Calculated properties

Within rev-vdW-DF2//r2SCAN+rVV10, the reaction Hf(NMe2)4 → Hf(NMe2)3* + NMe2* (Hf(NMe2)4 = tetrakis(dimethylamido)hafnium) on Ru(0001) precovered with one monolayer of H in threefold fcc hollows (1.01 nm² cell) (remark: r2SCAN+rVV10 missed its lab check on barriers; from a constrained structure, not a true saddle) is found to have an activation barrier from the adsorbed state of 0.73 eV and an ETS − E(separated reactants) of -0.19 eV.
The reaction [C7H5O2]* + MoCl5 → Cl* + [C7H5O2]MoCl4 at a full inhibitor layer of benzoic acid (bound by PhCOOH + OH* → C7H5O2* + H2O; 3.4 per nm²) on a-SiO2 (4.1 OH/nm²) (1.45 nm² cell, gas at 10 Pa) was studied in transition-state theory on rev-vdW-DF2//r2SCAN+rVV10 (remark: not checked against measurements; one patch of a glass that a learned potential made; the slab has a lower form; with estimated vibrations), where its Arrhenius activation energy of the reaction from the adsorbed state at 400 °C equals 2.17 eV, its log10(k/s⁻¹) from the adsorbed state at 400 °C equals -4.0, its log10 of the backward rate constant (s⁻¹) at 400 °C equals -6.2, its Ea,des of the gaseous product at 400 °C (Arrhenius) equals 0.79 eV, its log10 k in s⁻¹ for the product desorption step at 400 °C equals 12.7 and its log10 of the reaction probability at 400 °C equals -16.8.
Within rev-vdW-DF2//r2SCAN+rVV10, the reaction AlHMe2 → AlMe2* + H* (AlHMe2 = hydridodimethylaluminium) at a full inhibitor layer of aniline (bound by aniline → C6H6N* + ½ H2; 5.4 per nm²), less one molecule per cell, on bare Cu(111) surface (1.48 nm² cell) (remark: not checked against measurements) is found to have a reaction energy with the products still adsorbed, referenced to the separated reactants of -0.91 eV.
The reaction TaCl5 → TaCl4* + Cl* at a full inhibitor layer of aniline (bound by aniline → C6H6N* + ½ H2; 2.7 per nm²), less one molecule per cell, on bare W(110) surface (1.48 nm² cell, gas at 10 Pa) was studied in transition-state theory on r2SCAN+rVV10 (remark: not checked against measurements; with estimated vibrations), where its Arrhenius activation energy of the reaction from the adsorbed state at 400 °C equals 0.58 eV, its log10 of the prefactor of the reaction from the adsorbed state in s⁻¹ at 400 °C equals 13.2, its log10(k/s⁻¹) from the adsorbed state at 400 °C equals 8.9, its log10 of the backward rate constant (s⁻¹) at 400 °C equals 12.0 and its log10 of the one-way (forward) rate per site in s⁻¹ at 400 °C, with no reverse reaction equals 4.0.
Within r2SCAN+rVV10, the reaction MoO2Cl2 → MoO2Cl* + Cl* at a full inhibitor layer of isopropanol (bound by iPrOH → C3H7O* + ½ H2; 5.0 per nm²) on clean TiN(100) surface (1.78 nm² cell) (remark: not checked against measurements; the top may be a constrained point on the way into the layer) is found to have an ETS − E(separated reactants) of -0.28 eV and a ΔETS, inhibited minus uninhibited surface, each at its best site of 3.67 eV.
The reaction MoOF3* + H2 → MoHF3(OH)* on AlN(0001), with NH2 on three in four of the top Al atoms and NH3 on the rest, carrying the product of N-H* + MoOF4 → N-MoOF3* + HF (1.00 nm² cell) was studied in rev-vdW-DF2//r2SCAN+rVV10 (remark: not checked against measurements; the polar slab has an unscreened field; the precursor's own reaction is doubtful; the reference surface relaxed to a lower form), where its ETS − E(separated reactants) equals 1.73 eV and its reaction energy with the products still adsorbed, referenced to the separated reactants equals 0.89 eV.
MoF6 adsorbed on aminated monoclinic HfO2(001), with 3.8 bridging NH2 and 3.8 bridging OH per nm² (1.06 nm² cell) was studied in optB88-vdW//r2SCAN+rVV10 (remark: not checked against measurements; includes a surface proton's move; the slab has a lower form), where its E_ads of the molecule (negative = bound) equals -1.16 eV.
The reaction O-H* + Hf(NMe2)4 → O-Hf(NMe2)3* + HNMe2 (Hf(NMe2)4 = tetrakis(dimethylamido)hafnium) at a full inhibitor layer of bis(dimethylamino)dimethylsilane (bound by SiMe2(NMe2)2 + H* → SiC4H12N* + C2H7N; 1.9 per nm²), less one molecule per cell, on disordered RuO2/Ru(0001) with 3.8 OH nm⁻², a stand-in for ruthenium's native oxide (1.57 nm² cell) was studied in optB88-vdW//r2SCAN+rVV10 (remark: not checked against measurements; from a constrained structure, not a true saddle; its electronic state is in doubt; one patch of a glass that a learned potential made; the products lie above the transition state), where its ETS − E(separated reactants) equals -3.28 eV and its ΔETS, inhibited minus uninhibited surface, each at its best site equals -0.06 eV.
Within r2SCAN+rVV10, bis(N,N'-diisopropylacetamidinato)cobalt adsorbed on a-Si3N4 with 4.3 NH2/nm² and 4.3 NH/nm² (2.33 nm² cell) (remark: one patch of a glass that a learned potential made; the slab has a lower form) is found to have a shift in the slab cell's dipole moment caused by adsorption (positive end towards vacuum counted as positive) of 0.11 e Å, an adsorption-energy ZPE correction of 0.04 eV and an entropy change upon adsorption within the harmonic approximation, T = 250 °C, p = 1 bar of -220 J/(mol K).
H2 adsorbed on a full inhibitor layer of 2,2,6,6-tetramethyl-3,5-heptanedione (enol) (bound by Hthd + OH* → C11H19O2* + H2O; 1.8 per nm²) on amorphous Al2O3 with 7.2 OH per nm² (1.11 nm² cell) was studied in r2SCAN+rVV10 (remark: one patch of a glass that a learned potential made; the slab has a lower form), where its nearest-neighbour distance from the molecule's H to surface Al equals 3.16 Å and its net Bader charge on the adsorbed molecule equals 0.00 e.
Within transition-state theory on optB88-vdW//r2SCAN+rVV10, HfCl4 adsorbed on a full inhibitor layer of bis(dimethylamino)dimethylsilane (bound by SiMe2(NMe2)2 + H* → SiC4H12N* + C2H7N; 2.0 per nm²) on OH-terminated a-MoO3 (4.1 OH/nm²) as a model for molybdenum native oxide (1.46 nm² cell) (remark: not checked against measurements; one patch of a glass that a learned potential made; with estimated vibrations) is found to have an activation energy of non-dissociative desorption at 250 °C (Arrhenius) of 1.19 eV, a log10 of the rate coefficient for molecular desorption in s⁻¹ at 150 °C of 3.6, a log10 of the rate coefficient for molecular desorption in s⁻¹ at 250 °C of 6.3 and a log10 of the rate coefficient for molecular desorption in s⁻¹ at 350 °C of 8.1.
MoCl5 adsorbed on a full inhibitor layer of hexanethiol (bound by HexSH → C6H13S* + ½ H2; 5.9 per nm²) on bare Mo(110) surface (1.54 nm² cell) was studied in optB88-vdW//r2SCAN+rVV10 (remark: not checked against measurements; the adsorbed precursor is ionized, so this holds only at about one per cell), where its E_ads of the molecule (negative = bound) equals -1.34 eV.